r²SCAN + Boltzmann transport with a constant mean free path predicts that tetragonal lanthanum indium germanide La₃In₄Ge (space group I4/mcm) (structure optimized with r2SCAN) (remark: not checked against measurements) has a transverse orbital magnetoresistance Δρ/ρ (averaged over three axes, with field times mean free path at 100 T nm) of 6.2 %, a transverse orbital magnetoresistance Δρ/ρ (averaged over three axes, with field times mean free path at 1000 T nm) of 110 %, a longitudinal orbital magnetoresistance Δρ/ρ (averaged over three axes, with field times mean free path at 100 T nm) of 3.5 % and a longitudinal orbital magnetoresistance Δρ/ρ (averaged over three axes, with field times mean free path at 1000 T nm) of 41 %.
r2SCAN gives a Ru_Ga center in gallium nitride (net spin moment: 1 μB for charge 0, 2 μB for charge -1, metastable defect configuration for charge -1) (remark: one charge would lose its carrier to a band; such energies were too low in their lab check) a vertical photoionization energy (electron release from charge -1) of 0.35 eV and a vertical emission energy if radiative (hole capture at charge -1) of 2.02 eV.
rev-vdW-DF2 gives substitutional Ti at a top-layer Ni site of the Ni-terminated δ-Ni₂Si(100) surface (indexed with b < a < c) (remark: this method missed its lab check on pure metals) a segregation energy (from the like site 4.4 Å deep, negative if this site is favored) of -0.06 eV.
PBE0-D3(BJ)//ωB97X-D3(BJ) gives the appearance of H⁺ from gaseous GeH(NH₂)₂ under electron impact (co-products: Ge(NH₂)₂ + 2 e⁻) (remark: not checked against measurements) a thermochemical threshold energy at 0 K of 14.84 eV.
r2SCAN gives a freestanding (100) thin film (t = 1.1 nm) of cubic cobalt monosilicide (space group P2₁3) (20-atomic-layer slab, Co/Si termination on both sides, each cleaved 0.87 Å above the next Co/Si layer, in-plane current along the less conductive <100> direction at 300 K) (remark: not checked against measurements; magnetic here, unlike the bulk, perhaps spuriously; functionals differ widely on its moments) a ballistic conductance per width of 2.32 G₀/nm, a ballistic conductance per cross-sectional area of 0.164 ×10¹⁵ S/m², a ratio to the bulk's ballistic conductance per area of 2.50, a ratio to the bulk's conductivity (at the same constant relaxation time) of 2.68 and a share of the ballistic conductance in the majority spin channel of 53 %.
ωB97M(2)//PBE0-D3(BJ) predicts that the gas-phase reaction SiF3(OSiH3) → SiF3 + OSiH3 (remark: not checked against measurements) has a bond dissociation enthalpy at 298 K of 599.4 kJ/mol.
B2GP-PLYP-D3(BJ)//ωB97X-D3(BJ) gives the gas-phase ion-pair formation e⁻ + Al(OEt) → Al⁺ + OEt⁻ + e⁻ (remark: not checked against measurements) a thermochemical threshold energy at 0 K of 9.31 eV.
CCSD(T)//ωB97X-D3(BJ) gives cleavage of the AlBr₂(C₂H₄)–Br bond in gas-phase AlBr₃(C₂H₄) (remark: not checked against measurements) a bond dissociation energy at 0 K of 3.72 eV.
HSE06 predicts that P on Si's site next to a vacancy of N in beta-Si3N4 (space group P63/m) (charge -1, spin 1/2, on the N site with 3 Si at a mean 1.74 Å, about C1 symmetry, nucleus: P with 3 N at 1.74 to 1.78 Å, part of the defect and with the most spin) (remark: this charge is never the stable one; the isotropic part lacks core polarization) has an isotropic ³¹P hyperfine coupling a of -170 MHz and an axial ³¹P hyperfine coupling b (A∥ = a + 2b) of 50.2 MHz.
r2SCAN gives Ag migration by the vacancy mechanism in NiSi (space group Pnma) (on Si's site, paired with a vacancy of Si, axes b < a < c) (remark: not checked against measurements) a solute-vacancy binding energy (positive if they attract) of -0.08 eV.
HISS gives an O vacancy with added 2 H near the interface of amorphous SiO2 on amorphous InGaZnO4 (model 2) (2.3 Å into the amorphous InGaZnO4 from interface 1) (remark: one site in one model; one charge is only metastable; the glass itself may hold the carrier; the same calculation in HSE06 missed its lab check) a transition level above valence band of amorphous InGaZnO4 (+2/+1) of 3.92 eV.
ωB97M-V//ωB97X-D3(BJ) gives the gas-phase dissociative ionization e⁻ + Si(nBu)F2 → SiF2⁺ + nBu + 2 e⁻ (remark: not checked against measurements) a thermochemical threshold energy at 0 K of 12.28 eV.
transition-state theory on optB88-vdW//r²SCAN+rVV10 gives the reaction O-[C3H9Si]* + MoO2Cl2 → O-MoOCl2(O[C3H9Si])* at a full inhibitor layer of (dimethylamino)trimethylsilane (bound by SiMe3(NMe2) + H* → SiC3H9* + C2H7N; 3.4 per nm²) on Si(100)-2×1 fully covered by H–Si–Si–OH dimers with the same orientation along the row (1.18 nm² slab cell, gas phase at 10 Pa) (remark: not checked against measurements; the product can fall back, so it assumes a further step that takes 1 s; with estimated vibrations) a log10 of the net rate per site in s⁻¹, ignoring competing reactions (250 °C) of -19.5, a log10 of the net rate per site in s⁻¹, ignoring competing reactions (400 °C) of -17.3 and a log10 of the net rate per site in s⁻¹, ignoring competing reactions (550 °C) of -16.8.
r²SCAN+rVV10 gives wurtzite Al₀.₆₇Sc₀.₃₃N doped with 8.33% Y on the cation sites (stress-free, Al₂₈Sc₁₆Y₄N₄₈ SQS supercell, one configuration) an effective coordination number of N of 3.7 and a mean bond length of N of 1.970 Å.
r²SCAN+rVV10//rev-vdW-DF2 gives gaseous Hf2Cl8 in the saturated vapor over solid HfCl4 (chain structure, P2/c, Z = 2 (primitive cell)) (remark: the same calculation in rev-vdW-DF2 missed its lab check on differences between like compounds; melting and decomposition are ignored) a mole fraction (at the temperature where the vapor pressure is 1 Torr) of 1.1e-05.
RPBE + Boltzmann transport with electron-phonon scattering gives Heusler Rh₂CuSn (space group Fm3̄m) (remark: the same calculation in r2SCAN missed its lab check on Hall coefficients for a constant mean free path) an ordinary weak-field Hall coefficient at 295 K (negative if electron-like) of 3.33 ×10⁻¹⁰ m³/C and a phonon-limited Hall mobility at 295 K of 61 cm²/(V s).
transition-state theory on r²SCAN+rVV10 gives the reaction Ru(chd)(CO)3 → C9H7O3Ru* + H* (by C-H scission; Ru(chd)(CO)3 = tricarbonyl(1,3-cyclohexadiene)ruthenium) at a full inhibitor layer of acetic acid (bound by AcOH → C2H3O2* + ½ H2; 7.6 per nm²), less one molecule per cell, on bare ruthenium(0001) (1.57 nm² slab cell, gas phase at 10 Pa) (remark: not checked against measurements; a product has no bond to the surface, and might desorb; assumes that the H is carried off; with estimated vibrations) a log10 of the net rate per site in s⁻¹, ignoring competing reactions (150 °C) of -18.4, a log10 of the net rate per site in s⁻¹, ignoring competing reactions (250 °C) of -15.7 and a log10 of the net rate per site in s⁻¹, ignoring competing reactions (350 °C) of -13.7.
B2GP-PLYP-D3(BJ)//ωB97X-D3(BJ) predicts that NbF₄⁺ formation from gas-phase NbF₄Cl (e⁻ + NbF₄Cl → NbF₄⁺ + Cl + 2e⁻) (remark: not checked against measurements) has a thermochemical threshold energy at 0 K of 11.80 eV.
LAK on r²SCAN geometries predicts that an O atom (bonded to 2 In, 1 Ga and 1 Zn; 2.80 Å from the defect) at an O vacancy holding one H (charge +1; as H on metal; the missing O was bonded to 1 In, 2 Ga and 1 Zn; nearest metals Ga at 1.8 Å, Zn at 2.1 Å, In at 2.3 Å, Ga at 2.3 Å and Ga at 3.4 Å) in am-InGaZnO₄ (remark: such values missed their lab check; a learned potential made the glass) has a quadrupole coupling C_Q of ¹⁷O of -2.11 MHz.
DD-RSH-CAM gives a Coᵢ center in baddeleyite-type hafnia (remark: a lower state may be missing; this method missed its lab check on levels) a zero phonon line (hole capture at charge +1) of 4.32 eV, a relaxation energy (hole capture at charge +1) of 1.03 eV, a mean phonon energy (hole capture at charge +1) of 62 meV, a lower bound on the Huang Rhys factor (hole capture at charge +1) of 16.4, a classical barrier to nonradiative capture (hole capture at charge +1) of 2.65 eV and an emission peak if radiative (hole capture at charge +1) of 3.30 eV.
PBEsol ΔSCF on r²SCAN+rVV10 geometries gives a C atom (bonded to O and 2 C, and to Mo of the surface) of intact adsorbed hexafluoroacetylacetone (enol) on Mo(110) with half a monolayer of O adsorbed at three-fold hollows in a (2×1) pattern (adsorbed at a surface density of 0.89 × 10¹⁴ per cm²) (remark: not checked against measurements; at best metastable, as a reacted form is lower) a core-level C 1s binding-energy shift (relative to C bonded to O and 2 C in gaseous Hhfac, 1.31, 1.36 and 1.52 Å from its heavy neighbours, after adding the adsorbate-free surface's work function) of -3.21 eV.
ωB97M-V//ωB97X-D3(BJ) gives the gas-phase DEA reaction GeH₃(NH₂) + e⁻ → GeH₂(NH₂) + H⁻ (remark: not checked against measurements) a thermochemical threshold energy at 0 K of 2.64 eV.
rev-vdW-DF2//r²SCAN+rVV10 predicts that atomic Cl adsorbed on Ge(111), with one Cl on each top Ge atom (coverage 0.80 per nm²) (remark: not checked against measurements; a self-trapped state could be lower; the gap nearly closes, so it's sensitive to the cell and method; a bond of the surface opens) has an adsorption energy (negative if bound) of -1.36 eV and an adsorption energy (against half a free Cl2 molecule) of 0.05 eV.
HSE06 on r²SCAN+rVV10 geometries predicts that the 6-cation-layer brookite TiO₂(100) slab in vacuum (planes indexed using lattice constants 9.2, 5.4, 5.1 Å, after adsorption of 1 HF on each face of the 28 Å² cell) (remark: not checked against measurements; sensitive to the arrangement of H; the k-mesh can miss a band edge) has an electron affinity (from the bulk band edge, mean of both faces) of 5.12 eV.
r2SCAN predicts that cleavage through a sheet of interstitial H in the (110) plane of Cu (space group Fm-3m) (2.77 H per nm² or 1 per 4 primitive cells of the plane, neutral cell, cut between atomic planes 1.26 Å apart, with H on the relaxed surface after cleaving) has a Bader charge of H of -0.28 e, a shortest H-Cu distance of 1.633 Å and a height of H above the outermost host atom of 1.07 Å.
r²SCAN + Boltzmann transport with a constant relaxation time gives Mg2TiIr5B2 (space group P4/mbm) (r2SCAN structure) (remark: this method missed its lab check on Hall coefficients for a constant mean free path; the mean Hall coefficient's sign depends on the scattering that is assumed; so anisotropic that a polycrystal's value can lie far from the mean) an ordinary weak-field Hall coefficient at 295 K (negative if electron-like) (field along a) of 4.46 ×10⁻¹⁰ m³/C, an ordinary weak-field Hall coefficient at 295 K (negative if electron-like) (field along c) of -12.3 ×10⁻¹⁰ m³/C and an ordinary weak-field Hall coefficient at 295 K (negative if electron-like) (averaged over directions) of -1.12 ×10⁻¹⁰ m³/C.
r2SCAN gives Sn at the coincidence-site-lattice (CSL) interface of Cu(111) and trigonal Ta₂N(0001) with Ta termination (A = 0.72 nm² per solute, coincidence lattice of 13:9 surface meshes, azimuthal rotation 13.9°, Ta₂N strained by -1.2% and -1.2%) (remark: not checked against measurements; an idealized interface, with no sites tried inside the Ta2N) a segregation energy from a substitutional site in bulk Cu (negative if bound) (most stable site) of -0.26 eV.
scalar-relativistic MP2 gives an isolated neutral F–Sn atom pair (b = 0 trajectory on the lowest electronic state found, as a function of relative translational energy) (remark: not checked against measurements) a distance of closest approach (at 1 eV) of 1.466 Å, a distance of closest approach (at 3 eV) of 1.421 Å, a distance of closest approach (at 10 eV) of 1.317 Å, a distance of closest approach (at 30 eV) of 1.161 Å, a distance of closest approach (at 100 eV) of 0.935 Å and a distance of closest approach (at 300 eV) of 0.699 Å.
LAK on r²SCAN geometries predicts that a Ga atom (neighbours O at 1.82, 1.83 and 1.84 Å; nearest metal Ga at 2.67 Å; 1.9 Å from the defect) with the most spin in its sphere at an O vacancy (charge +1; the missing O was bonded to 2 Ga and 1 Zn; nearest metals Ga at 1.9 Å, Ga at 1.9 Å, Zn at 2.8 Å, Ga at 3.2 Å and Ga at 3.3 Å) in amorphous mixed oxide of indium, gallium and zinc in the atomic proportions 1:3:2 (remark: a learned potential made the glass; this form is never the stable one in HSE06) has a net s spin on the atom (in its PAW sphere) of 0.055 electrons, a net p spin on the atom (in its PAW sphere) of 0.093 electrons and a net d spin on the atom (in its PAW sphere) of 0.014 electrons.
HSE06//r²SCAN+rVV10 gives the removal of one surface atom as SiF4(g) on alpha-cristobalite SiO₂(101) bearing 4.9 × 10¹⁴ F atoms/cm², after subsequent adsorption of 3.7 × 10¹⁴ HF molecules/cm² (simulation cell with a 1.63 nm² cross-section parallel to the surface) (remark: not checked against measurements; a rebuilt layer, which a real surface needn't reach; an upper bound) a removal energy (at the easiest site found, with any ligands taken from the surface) of 1.72 eV.
PBEsol on r²SCAN geometries predicts that a struck Ge lattice atom in cubic SiGe (space group F4̄3m) (struck atom bonded to 4 Si, 17.2 eV transferred, single event, 144 atoms per cell, 0 K, initial momentum along [0.32 -0.48 1], 26° off the direction to a bonded atom, Si lying 2.2 Å downrange at a lateral offset of 1.1 Å) (remark: not checked against measurements) has an energy stored in the relaxed damage of 5.49 eV.
r²SCAN with HSE06 band edges gives Gd on Ge's site in GeSi3 (space group P-4m2) (an ordered alloy) (remark: this method missed its lab check on levels) a zero phonon line (electron capture at charge 0) of 0.65 eV, a relaxation energy (electron capture at charge 0) of 0.11 eV, a mean phonon energy (electron capture at charge 0) of 26 meV, a lower bound on the Huang Rhys factor (electron capture at charge 0) of 4.1, a classical barrier to nonradiative capture (electron capture at charge 0) of 0.69 eV and an emission width at 300 K (electron capture at charge 0) of 0.18 eV.